r2SCAN run on TiPt12In3 in Im-3m finished: average vacancy-set energy = 1.27 eV
r2SCAN run on TiAu2 in I4/mmm, #139 finished: average vacancy-set energy = 1.23 eV
r2SCAN run on La2Ni4ZnSi3 in P-4m2, #115 finished: average vacancy-set energy = 1.41 eV
r2SCAN run on Sc3CuGa2 in P-3m1 finished: average vacancy-set energy = 1.01 eV